Computed values

alpha-gallium(III) nitride, Va_Ga-Va_N, charge +1, spin 1/2, about C1 symmetry, nucleus: Ga with 4 N at 1.92 to 1.95 Å, 1.92 Å from the atom with the most spin by r2SCAN on HSE06 geometries (remark: the isotropic part lacks core polarization; in a test radical the isotropic part was over 25% off the all-electron value) → gallium-69 contact hyperfine constant -109 MHz, dipolar hyperfine coupling T(⁶⁹Ga) (A∥ = A_iso + 2T) 0.94 MHz
β-gallia, O_i, charge -1, spin 1/2, about Ci symmetry, nucleus: Ga with 6 O at 1.93 to 2.15 Å, 2.53 Å from the atom with the most spin, mean of 2 alike by DD-PBE0 on HSE06 geometries (remark: this charge is never the stable one; the isotropic part lacks core polarization) → gallium-69 contact hyperfine constant -33.2 MHz, dipolar hyperfine coupling T(⁶⁹Ga) (A∥ = A_iso + 2T) -0.93 MHz
InGaZnO4 (indium gallium zinc oxide) (P2/m), N_O-Zn_Ga, Ga and Zn ordered in rows, charge +1, spin 1/2, on the O site with 2 Ga and 2 Zn at a mean 1.99 Å, about Cs symmetry, nucleus: Ga with 3 O at 1.84 Å and 1 N at 1.88 Å, 1.88 Å from the atom with the most spin by DD-PBE0 on HSE06 geometries (remark: this charge is never the stable one; the isotropic part lacks core polarization) → gallium-69 contact hyperfine constant -74.6 MHz, dipolar hyperfine coupling T(⁶⁹Ga) (A∥ = A_iso + 2T) 2.17 MHz